| crystal | method | Hirshfeld charge on the Nb in the first product [e] | Cl-H distance (new bond in the second product) [Å] | Cl-H Mayer bond order (new bond in the second product) | Hirshfeld charge on the Cl in the second product [e] |
|---|---|---|---|---|---|
| gas-phase reaction between Nb(CH3O)5 and atomic Cl yielding Nb(CH3O)4(HCHO) and HCl by abstraction | ωB97X-D3(BJ) | 1.00 | 1.28 | 0.99 | -0.13 |